Ge2SeS (Pmc21) by r2SCAN+rVV10 → ΔE_f -0.27 eV per atom
Hf₂Si (I4/mcm) by SevenNet-l3i5 (machine-learned potential) → ΔE_f -0.74 eV per atom; vs lab value: formation enthalpy -190 kJ/mol, or -0.65 eV/atom (298 K)
PdIrSi₂ (Pmn2₁) by vdW-DF (remark: doubtful: it includes the strain energy of another functional's geometry) → ΔE_f -0.42 eV per atom
AlMn₅ (P4/mmm) by PET-OMat-S (machine-learned potential) → ΔE_f -0.10 eV per atom
GaTi₂P (Cmcm) by PET-OMat-S (machine-learned potential) → ΔE_f -0.79 eV per atom
Ga₃AsBi₂ (Cmc2₁) by DFT (PBEsol) → ΔE_f -0.02 eV per atom
Nb₂WC₂Si (P6₃/mmc) by SCAN+rVV10 → ΔE_f -0.25 eV per atom
La₂Ba₂O₂SeS₂ (C2/m) by DFT (PBEsol) → ΔE_f -2.55 eV per atom
Au2AgZn (Pm) by DFT (PBEsol) → ΔE_f -0.10 eV per atom
AlSbAs₂ (Cm) by DFT (PBEsol) → ΔE_f -0.09 eV per atom
In₂CuPSe₂ (I4̄m2) by PET-OMat-S (machine-learned potential) → ΔE_f -0.37 eV per atom
BiLa₃O₃ (C2/m) by SevenNet-l3i5+D3(BJ) (machine-learned potential) → ΔE_f -2.87 eV per atom
SnZnLi₂Te₄ (I4̄2m) by optB88-vdW (remark: doubtful: it includes the strain energy of another functional's geometry) → ΔE_f -0.56 eV per atom
Al₃In₂As₂Sb₃ (R3m) by HSE06 hybrid DFT → ΔE_f -0.31 eV per atom
Be8SeO7 (P3m1) by DFT (PBEsol) → ΔE_f -2.35 eV per atom
HfTiMnNi (P4mm) by RPA@r2SCAN → ΔE_f -0.30 eV per atom
GaAlIn₂Te₄ (I4̄2m) by DFT-LDA → ΔE_f -0.33 eV per atom
MgCN₂ (I4̄m2) by r2SCAN meta-GGA → ΔE_f -0.67 eV per atom; vs lab value: MgCN2 (R-3m): formation enthalpy -61 kcal/mol (298 K)
RhTi₃ (Pm3̄n) by r2SCAN meta-GGA → ΔE_f -0.44 eV per atom
SnTi₂AsTe₂ (P4̄m2) by SCAN+rVV10 → ΔE_f -0.56 eV per atom
half-Heusler PdYSb by PET-MAD-S 1.6+D3(BJ) (machine-learned potential) → ΔE_f -1.27 eV per atom
CoLi₃O₄ (Cmmm) by DFT-LDA (remark: not the ground state) → ΔE_f -1.83 eV per atom
SnNiO₃ (R3c) by HSE06 hybrid DFT (remark: not the ground state) → ΔE_f -1.58 eV per atom
LiNiRhTa (I4̄m2) by r2SCAN+rVV10 → ΔE_f -0.27 eV per atom
InPd₅ (P4/mmm) by OFR2 → ΔE_f -0.21 eV per atom
BiZnK₄Sb (R3m) by r2SCAN meta-GGA → ΔE_f -0.52 eV per atom
Ge₄Si₃C (P3m1) by DFT-LDA (remark: doubtful: it includes the strain energy of another functional's geometry) → ΔE_f 0.34 eV per atom
Nb₂TiCN₂ (I4/mmm) by HSE06 hybrid DFT (remark: doubtful: it includes the strain energy of another functional's geometry) → ΔE_f -1.17 eV per atom
CaSn4S5 (Immm) by DFT (PBEsol) → ΔE_f -0.80 eV per atom
CuSc2ZrO (P4/mmm) by DFT (PBEsol) → ΔE_f -1.27 eV per atom
Sn₂AuBaGe (I4mm) by DFT (PBEsol) → ΔE_f -0.56 eV per atom
Cu₃Mg₃Ge (R3̄m) by mBEEF → ΔE_f -0.04 eV per atom